DFT results

Q: What does r2SCAN give for Ti₂Ga₃ [P4/m] (structure optimized with r2SCAN)?
A: The mean Fermi velocity vF is 4.20 ×10⁵ m/s.